Simulation summary

gaseous CBr2⁻, doublet, anion of: dibromomethylene by ωB97X-D3(BJ) → energy of zero-point vibrations 0.068 eV
SiC (P63mc), boron occupying the silicon site at a single Shockley fault with (4,2) stacking on the (0001) plane, 6H polytype, Zhdanov numbers counted towards the Si face, charge -1 by DFT-r2SCAN (remark: not checked against measurements) → dopant segregation energy at the site closest to the fault plane, taken from the side of the polar fault with the lower dopant energy, negative values meaning segregation is favored -0.019 eV, minimum segregation energy over sites near the planar fault, for the side of the polar fault on which the defect has the lower energy, negative if bound to the fault -0.041 eV
gas-phase electron-impact dissociative ionization e + NbBr4 → NbBr3⁺ + Br + 2e by B2GP-PLYP-D3(BJ)//ωB97X-D3(BJ) (remark: not checked against measurements) → minimum energy thermochemically required for the reaction at 0 K 11.25 eV
N(CH3)2* on Rh(111) by rev-vdW-DF2 (remark: this method missed its lab check) → formation energy w.r.t. CH4(g) + NH3(g) + H2(g) 1.13 eV
bare monoclinic ZrO2(-111), Hf atom (in C6H18HfN3; bonded to 3 N, and to 3 O of the surface) of the adsorbed product of the step Hf(NMe2)4 → Hf(NMe2)3* + NMe2*, coverage 0.75 per nm² by r²SCAN ΔSCF on r²SCAN+rVV10 geometries (remark: its lab check passed, but had no case like this; its calibration, in a metal, may not carry over; the product may have lower forms; less sure for a transition metal in a compound) → Hf 4f7/2 XPS binding energy referred to the vacuum level of the surface before adsorption and calibrated to a single measured peak 20.92 eV
non-crystalline In–Ga–Zn oxide with [In]:[Ga]:[Zn] = 3:1:2, O atom (bonded to 3 In and 1 Zn; 2.82 Å from the defect) at interstitial H (charge +1; as a hydroxyl; nearest metals Zn at 2.3 Å, Ga at 2.4 Å, Zn at 2.7 Å, In at 2.8 Å and Ga at 2.9 Å) by LAK on r²SCAN geometries (remark: such values missed their lab check; a learned potential made the glass) → oxygen-17 quadrupolar coupling C_Q 1.27 MHz
interstitial hydrogen in amorphous indium gallium oxide (In:Ga = 1:1), 180-atom sample no. 5, Fermi level at the conduction band minimum, against ½H2 by DD-PBE0 (remark: a learned potential made the glass; not checked against measurements) → formation energy at the most stable site in charge state +1 -0.74 eV, minimum formation energy across sites in the -1 charge state, excluding non-hydride configurations at -1 0.43 eV
t-ZrO2:Ga (P42/nmc) with 6.25% Ga on the cation sublattice and 1.56% charge-compensating V_O on the O sublattice, clamped to the polar phase's (001) plane at -3% biaxial strain, in its own lowest orientation, one quasi-random Zr30Ga2O63 cell by HSE06 on r²SCAN+rVV10 geometries (remark: not checked against measurements) → calculated energy gap (counting any defect levels) 5.4 eV
Cl loss from AlClBr2⁺ to give AlBr2⁺ in the gas phase by ωB97M-V//ωB97X-D3(BJ) (remark: not checked against measurements) → reaction energy for dissociation at 0 K 1.90 eV
amorphous In-Ga-Zn oxide (In:Ga:Zn = 1:3:6), O atom (neighbours Ga at 1.86 Å (which has 3 O), Zn at 2.01 Å (5 O), Zn at 2.05 Å (4 O), Zn at 2.20 Å (4 O); 1.71 Å from the defect) at an O vacancy holding one H (charge 0; as H on metal; the missing O was bonded to 1 Ga and 3 Zn; nearest metals Zn at 1.5 Å, Ga at 2.1 Å, Zn at 2.6 Å, Zn at 3.1 Å and Ga at 3.2 Å) by DFT-r2SCAN (remark: not checked against measurements; a learned potential made the glass; this form is never the stable one in HSE06) → isotropic component of the ¹⁷O hyperfine tensor -32.1 MHz, oxygen-17 principal hyperfine parameter A of smallest magnitude -15.3 MHz, principal ¹⁷O HFCC (middle in magnitude) -15.6 MHz, largest-magnitude principal value of the ¹⁷O hyperfine tensor -65.4 MHz
complex of GaClF2 with BCl2F formed when GaF3 and BCl3 exchange ligands in the gas phase, singlet by PW6B95-D3(BJ)//ωB97X-D3(BJ) (remark: not checked against measurements) → relative enthalpy ΔH at 298 K (isolated reactants taken as zero) -123.9 kJ mol⁻¹
the reaction Co(CO)3(NO)* + O* → Co(CO)2(NO)* + CO2* on Co(0001) by RPBE//rev-vdW-DF2 (remark: a ligand is bound by another atom than usual; only an estimate, as no saddle converged) → transition-state energy relative to the separately adsorbed reactants 1.34 eV
Al2Lu (Fd-3m), Vac_Lu by DFT-r2SCAN → relaxation volume in a 96-site supercell -3.7 Å3
quartz (SiO2) (P3221), Ir_Si, charge -3, spin 1, about C1 symmetry, nucleus: Si with 3 O at 1.66 to 1.68 Å and 1 Ir at 2.23 Å, 2.23 Å from the atom with the most spin by DD-PBE0 on HSE06 geometries (remark: the ground state is unsure) → Voronoi spin population of the atom -0.014 electrons
clean (100) surface of TiN, reaction [C2F3O2]* + Ru(tmm)(CO)3 → [C2F3O2]Ru(tmm)(CO)2* + CO (Ru(tmm)(CO)3 = tricarbonyl(trimethylenemethane)ruthenium) at a full inhibitor layer of CF3COOH (bound by CF3COOH → C2O2F3* + ½ H2; 5.6 per nm²), 1.78 nm² cell, gas at 10 Pa by transition-state theory on optB88-vdW//r²SCAN+rVV10 (remark: not checked against measurements; from a constrained structure, not a true saddle; its electronic state is in doubt; with estimated vibrations) → log10 of the rate constant from the adsorbed state in s⁻¹ at 250 °C -63.1
Ge-substituted ZnO (P63mc, Zn-site dopant fraction 2.08%, dopant density 8.8×10²⁰ cm⁻³), periodic array of neutral dopants, at the undoped r2SCAN lattice, no spin-orbit coupling by LAK on r²SCAN geometries (remark: not checked against measurements) → doping-induced valence band edge shift (aligned at the host cores) -0.020 eV, Bloch character retained by the valence band edge 89 %, germanium character of the valence band edge 0.0 %, conduction-band shift ΔE_c relative to the undoped crystal, aligned at the host cores -0.142 eV, Bloch spectral weight of the CB edge 96 %, projection of the CBM state onto Ge 2.8 %
clean CoSi2(111) with the surface stacking sequence Si/Co/Si, Cl atom (in Cl3Hf; bonded to Hf) of reacted HfCl4 (split into Cl3Hf (on Co and Si) and Cl (on Co and Si)), coverage 0.91 per nm² by PBEsol ΔSCF on r²SCAN+rVV10 geometries (remark: not checked against measurements; other products may be lower) → Cl 2p3/2 binding energy plus the adsorbate-free surface's work function minus the 2p3/2 binding energy of Cl bonded to Hf in gaseous HfCl4 -2.56 eV
Ag (Fm-3m), unsupported (111) film with a thickness of 1.42 nm, made, 6 atomic layers by RPBE on rescaled r²SCAN geometries → g(E_F), electronic density of states per atom at the Fermi level 0.302 states/(eV atom)
surface decomposition of HCO* to CO* + H* on the Si termination of TiSi2(111) in the C54 phase by rev-vdW-DF2 (remark: this method missed its lab check; no saddle was found on the path) → E_a along the proposed path (from the adsorbed reactant) 0.70 eV
BCl3 adsorbed on β-Si3N4(0001) with 6.0 F and 6.0 NH per nm², coverage 0.67 per nm², intact by r²SCAN+rVV10 → closest-contact distance between adsorbate B and surface F atoms not bonded to each other 2.78 Å, largest Δr(B–Cl) upon adsorption 0.010 Å
the gas-phase ion-pair formation e⁻ + GaHF → GaH⁺ + F⁻ + e⁻ by r²SCAN-D4//ωB97X-D3(BJ) (remark: not checked against measurements) → minimum energy thermochemically required for the reaction at 0 K 9.31 eV
the gas-phase reaction Ta(NEt2)5 + HF → TaF(NEt2)4 + HNEt2 by ωB97M(2)//PBE0-D3(BJ) (remark: not checked against measurements) → ΔH_rxn at 298 K -120.6 kJ mol⁻¹
La3Nb2N6 (I4/mmm), r2SCAN structure by DFT-r2SCAN → average Fermi velocity 5.92 ×10⁵ m/s
a-TiO2 slab with 4.1 surface OH per nm², reaction [C4H9S]* + MoCl5 → Cl* + [C4H9S]MoCl4 at a full inhibitor layer of butanethiol (bound by BuSH + OH* → C4H9S* + H2O; 2.7 per nm²), less one molecule per cell,, 1.46 nm² cell by rev-vdW-DF2//r²SCAN+rVV10 (remark: not checked against measurements; from a constrained structure, not a true saddle; one patch of a glass that a learned potential made; the products lie above the transition state) → ΔE‡ relative to the separated reactants -1.31 eV
amorphous Ga-Zn oxide (Ga:Zn = 1:2), O atom (bonded to 1 Ga and 3 Zn; 3.83 Å from the defect) at interstitial H (charge +1; as a hydroxyl; nearest metals Ga at 2.4 Å, Zn at 2.4 Å, Zn at 2.4 Å, Zn at 2.7 Å and Zn at 2.9 Å) by HSE06 on r²SCAN geometries (remark: such values missed their lab check; a learned potential made the glass; includes a lasting rearrangement of the glass) → oxygen-17 quadrupolar coupling C_Q -2.94 MHz
AlN(0001), with OH on three in four of the top Al atoms and H2O on the rest, etch step *Al + *OH + HF(g) → *Al-F + H2O(g) (HF turning OH into H2O), 1.00 nm² cell by ωB97M-V//r²SCAN+rVV10 (remark: not checked against measurements; the polar slab has an unscreened field; the surface is metastable, as it has a lower form) → saddle-point energy relative to the separated reactants -0.13 eV, backward barrier from the adsorbed product state 0.57 eV
bare Ru(0001) slab, reaction BuNH2 → C4H10N* + H* (by C-H scission; BuNH2 = butylamine), 1.01 nm² cell by rev-vdW-DF2//r²SCAN+rVV10 (remark: r2SCAN+rVV10 missed its lab check on barriers) → E_a from the adsorbed state 0.60 eV, ΔE‡ relative to the separated reactants -1.01 eV
rutile SnO2, Hf_Sn, neutral, 1e20 defects/cm³ by r²SCAN + T-matrix and Boltzmann transport (remark: this method missed its lab check) → mode-averaged phonon-defect scattering rate at ν = 1.5 THz 0.61 ns⁻¹, mode-averaged phonon-defect scattering rate at ν = 2 THz 5.4 ns⁻¹, mode-averaged phonon-defect scattering rate at ν = 3 THz 51 ns⁻¹, mode-averaged phonon-defect scattering rate at ν = 4 THz 35 ns⁻¹, mode-averaged phonon-defect scattering rate at ν = 6 THz 19 ns⁻¹, mode-averaged phonon-defect scattering rate at ν = 8 THz 33 ns⁻¹
the aqueous cleavage of the Si-O bond of Si(OH)3-OH by H2SO4, 3 further explicit waters, etchant at 1 mol/L, its parts already together, associative path by ωB97M-V/SMD//B3LYP-D4 (remark: this method missed its lab check; the change with temperature is unreliable) → Gibbs energy of activation at 80 °C taken as the largest increase from the reactants or any preceding minimum 60.9 kJ mol⁻¹, log10(k_Eyring/s⁻¹) per bond at 80 °C with 1 mol/L pre-associated etchant 3.9, Gibbs energy of activation at 160 °C taken as the largest increase from the reactants or any preceding minimum 76.6 kJ mol⁻¹, log10(k_Eyring/s⁻¹) per bond at 160 °C with 1 mol/L pre-associated etchant 3.7
gas-phase reaction Ti(CH3CH(CH3)O)4 → Ti(CH3CH(CH2)O)(CH3CH(CH3)O)2 + CH3CH(CH3)OH by rev-vdW-DF2//PBE0-D3(BJ) (remark: not checked against measurements) → Δ_rH(298 K) 215.6 kJ mol⁻¹
InGaZnO4 in the amorphous phase, Ga atom (bonded to 5 O; 3.37 Å from the defect) at an O vacancy holding two H (charge +2; as one H on metal and a hydroxyl; the missing O was bonded to 3 In and 1 Zn; nearest metals In at 2.0 Å, In at 2.3 Å, In at 2.4 Å, Zn at 2.4 Å and Zn at 3.0 Å) by DFT-r2SCAN (remark: not checked against measurements; a learned potential made the glass; without the cell's charged background, about 0.2 eV higher per unit of positive charge; with the core hole its sign may differ) → ΔE_B(Ga 1s, initial state) with respect to the pristine-film Ga average 0.57 eV, initial-state gallium 1s core-electron binding energy minus that of the same atom without the defect 0.28 eV
Si-terminated MnP-type RhSi(011) with Ga substituted for one Rh atom 0.5 Å below the surface, axes b < a < c, Ga relaxes off the site by BEEF-vdW on rescaled rev-vdW-DF2 geometries (remark: the same calculation in rev-vdW-DF2 missed its lab check on pure metals) → energy change on replacing one rhodium atom with gallium drawn from gaseous GaH3 less 3/2 H2, the removed atom going to solid rhodium 0.07 eV